DFT results

[r²SCAN+rVV10] trigonal CdZnTe2(10-12) surface [P3m1, no. 156], top layer half a layer of Te, then Cd, from the bulk band edges: ionisation energy = 5.61 eV
[r2SCAN] monoclinic AgV3O8(001) surface [P21/m, no. 11], top layer O, then V, from the bulk band edges: ionisation energy = 7.75 eV